solid Os(C12H13)(C5Me5) (C12H13 has SMILES CC1(C)C=CC=C2C=CC=C[C-]21), molecular crystal, SG P21/c, 4 f.u./primitive cell, hypothetical packing modeled on the Ru analog by rev-vdW-DF2 → average osmium–carbon bond length 2.216 Å, minimum intermolecular C–H distance 2.68 Å, minimum intermolecular H–H distance 2.30 Å, minimum intermolecular C–C distance 3.48 Å